{"compound": "Tc2Al", "space_group": "I4/mmm", "system": "(103) surface", "method": "r2SCAN", "work function φ [eV]": 4.9}